MgZn3Se4 (P-43m), Zr on Mg's site, an ordered alloy; HSE06; Zr–Se nearest-neighbour bond length for charge +2: 2.55 angstrom; off-center distance of the Zr dopant, charge state +2: 0.01 angstrom; Zr–Se nearest-neighbour bond length for charge +1: 2.59 angstrom; off-center distance of the Zr dopant, charge state +1: 0.01 angstrom; Zr–Se nearest-neighbour bond length for charge 0: 2.64 angstrom; off-center distance of the Zr dopant, charge state 0: 0.01 angstrom